Within r2SCAN meta-GGA, orthorhombic Be1 I4 Zn1 [No. 23] is found to have a r2SCAN band gap without spin-orbit coupling of 3.45 eV.
Within r2SCAN meta-GGA, tetragonal O6 Sc1 Ta1 Zr1 [No. 102] is found to have a r2SCAN band gap without spin-orbit coupling of 3.83 eV.
tetragonal F8 K3 Pa1 [No. 139] was studied in r2SCAN meta-GGA, where its r2SCAN band gap without spin-orbit coupling equals 5.06 eV.
Within r2SCAN meta-GGA, trigonal Ac2 Ge1 I2 [No. 164] is found to have a r2SCAN band gap without spin-orbit coupling of 0.64 eV.
monoclinic Br4 Cs1 In1 K2 [No. 10] was studied in r2SCAN meta-GGA, where its r2SCAN band gap without spin-orbit coupling equals 3.47 eV.
Within r2SCAN meta-GGA, orthorhombic Au1 H4 Rb3 [No. 59] is found to have a r2SCAN band gap without spin-orbit coupling of 2.33 eV.
monoclinic Ac1 Cs1 Ge1 O4 [No. 11] was studied in r2SCAN meta-GGA, where its r2SCAN band gap without spin-orbit coupling equals 4.35 eV.
monoclinic Cs1 I4 [No. 14] was studied in r2SCAN meta-GGA, where its r2SCAN band gap without spin-orbit coupling equals 1.90 eV.
rhombohedral Ra3 S8 V2 [No. 166] was studied in r2SCAN meta-GGA, where its r2SCAN band gap without spin-orbit coupling equals 1.60 eV.
Within r2SCAN meta-GGA, Si(NH2)2F2 [C2/m] is found to have a r2SCAN band gap without spin-orbit coupling of 6.45 eV.
orthorhombic Br2 Cl2 K2 Pd1 [No. 65] was studied in r2SCAN meta-GGA, where its r2SCAN band gap without spin-orbit coupling equals 1.39 eV.
Within r2SCAN meta-GGA, cubic In1 Li1 O8 Rh4 [No. 216] is found to have a r2SCAN band gap without spin-orbit coupling of 0.94 eV.
cubic Cd1 F8 K6 [No. 225] was studied in r2SCAN meta-GGA, where its r2SCAN band gap without spin-orbit coupling equals 5.53 eV.
C2H7N4SBr [P-1] was studied in r2SCAN meta-GGA, where its r2SCAN band gap without spin-orbit coupling equals 3.45 eV.
Na9O2Br3 [P-3m1] was studied in r2SCAN meta-GGA, where its r2SCAN band gap without spin-orbit coupling equals 0.79 eV.
monoclinic C2H9AgN2O2 [No. 14] was studied in r2SCAN meta-GGA, where its r2SCAN band gap without spin-orbit coupling equals 3.44 eV.
Within r2SCAN meta-GGA, monoclinic Ac2 K1 O6 Ta1 [No. 12] is found to have a r2SCAN band gap without spin-orbit coupling of 4.24 eV.
monoclinic Ag2 O9 Ti4 [No. 12] was studied in r2SCAN meta-GGA, where its r2SCAN band gap without spin-orbit coupling equals 1.96 eV.
tetragonal Bi1 Cr2 Cu1 O8 [No. 119] was studied in r2SCAN meta-GGA, where its r2SCAN band gap without spin-orbit coupling equals 0.50 eV.
Within r2SCAN meta-GGA, monoclinic As1 Ge2 Na1 O6 [No. 15] is found to have a r2SCAN band gap without spin-orbit coupling of 3.69 eV.
cubic H6 Os1 Ra2 [No. 225] was studied in r2SCAN meta-GGA, where its r2SCAN band gap without spin-orbit coupling equals 2.11 eV.
rhombohedral ordered PtBr0.5Cl0.5 [No. 160] was studied in r2SCAN meta-GGA, where its r2SCAN band gap without spin-orbit coupling equals 1.10 eV.
Within r2SCAN meta-GGA, Sc3TaO7 [Cmcm] is found to have a r2SCAN band gap without spin-orbit coupling of 3.65 eV.
monoclinic Cs2 K1 Pa1 S4 [No. 10] was studied in r2SCAN meta-GGA, where its r2SCAN band gap without spin-orbit coupling equals 1.81 eV.